AgPS3 [C2/m] was studied in rev-vdW-DF2, where its average electron effective mass equals 1.38 m_e.